compound  space group  system  method  result
Cd4TeSeS2  I-42m  -  r2SCAN+rVV10  E_f -0.68 eV per atom
Fe₅Co₃Ni₂  R3̄m, no. 166  (112̄0) face  DFT (r2SCAN)  surface energy 2.21 J m-2
V2MoO6  P21/c  -  r2SCAN+U  modulus of elasticity in shear 117 GPa; Young's modulus of elasticity 301 GPa
CoPd11Tl12  Fmmm  -  DFT (r2SCAN)  maximum local magnetic moment 1.84 μ_B; magnetisation μ_0M 0.00 T; magnitude of the spin polarization at the Fermi level 0.00 %; ferromagnetic stabilization energy relative to the lowest competing magnetic order -20 meV per magnetic atom
Fe₂₃O₃₂  C2/m, no. 12  -  r2SCAN+U  maximum local magnetic moment 3.92 μ_B; magnetisation μ_0M 0.59 T; ferromagnetic stabilization energy relative to the lowest competing magnetic order -220 meV per magnetic atom
MgRu₂O₅  P2₁/c, no. 14  -  DFT (r2SCAN)  maximum local magnetic moment 0.94 μ_B
Na2MgPb  Cmcm  (100) surface  DFT (r2SCAN)  surface energy 0.29 J m-2
Cr₃Zn₂N  P4₁32, no. 213  -  DFT (PBEsol)  maximum local magnetic moment 1.17 μ_B; magnetisation μ_0M 0.00 T; magnitude of the spin polarization at the Fermi level 5 %; ferromagnetic stabilization energy relative to the lowest competing magnetic order -16 meV per magnetic atom